DFT results

Task: estimate the rev-vdW-DF2 result for TiCpCl3 adsorbed on Al-terminated γ-TiAl(110) precovered with 3.7 CH3CH(CH2)CH3 per nm² (in-plane cell area 1.37 nm²) (remark: the surface itself rearranges; may include a further rebuilding of the surface).
Answer: longest Ti–C bond in the adsorbed species 2.37 Å, internal C-C bond length of the adsorbate 1.42 Å and intramolecular Ti–Cl bond length of the adsorbed species 2.24 Å